Simulation summary

Fe3CoPtNi in P3m1, neutral Ni vacancy, 36-atom cell, from the pure elements / LDA / defect formation enthalpy ΔH_f 1.36 eV
alpha-MoTe2, two-dimensional crystal, 1-layer slab / r²SCAN+rVV10 / m_e* 0.52 m0
MoNiP2 in P6_3/mmc, hexagonal / r2SCAN / N(E) within ~0.4 eV of E_F 0.303 states/eV per atom
MoSrBaO4 in I4mm, tetragonal / LDA / volume 14.2 A^3/atom
Mn3Ir in P63/mmc, (0001) surface, 7.9 Å film / r2SCAN (remark: doubtful) / N(E) within ~0.2 eV of E_F 1.074 states/eV per atom
FeRuV2 in P4/mmm, tetragonal / PBEsol / N(E) within ~0.2 eV of E_F 1.241 states/eV per atom / avg. Fermi velocity v_F 2.228 10⁵ m/s / electron spin polarization in an energy window around E_F 43.31 % / largest atomic spin magnetic moment 1.337 μB
Ga2TeSe in Cm, sheet, 2 layers / PBE+D3(BJ) / energy of cleavage 0.34 J/m^2
In2CuS4 in Fd-3m, cubic / PBEsol (remark: doubtful) / N(E) within ~0.4 eV of E_F 0.529 states/eV per atom